Calculated properties

formula, space group, case, theory, strain energy [meV per atom], mean biaxial stress (tension positive) [GPa]
Al3GaBi4, P-43m, +1% biaxial strain in the (001) plane, PBE, 1.105, 0.549